(100) ordered In₀.₂Al₀.₈P₀.₂Sb₀.₈ surface [I4̄], 14.4 Å thick by DFT-PBEsol => surface energy 0.90 J/m2
(101̄0) AlMgZr surface [P6̄2m], 6.8 Å thick by hybrid DFT (HSE06) (remark: doubtful: it includes the strain energy of another functional's geometry) => surface energy 1.59 J/m2